Calculated properties

| crystal | case | functional | remark | segregation energy E_seg (zero: solute substituting in bulk Al₃Sc, negative: bound) [eV] |
|---|---|---|---|---|
| P substituting for Al at the Σ11 (113)[1-10] symmetric tilt grain boundary in L12 Al3Sc | substituting on the most open Al site, one solute atom per 1.11 nm² | r²SCAN | not checked against measurements | -0.28 |